Simulation summary

According to PBE+D3(BJ), trigonal Se (P3221) has a ΔE (vs. P3121 phase) of 0.00 meV/atom.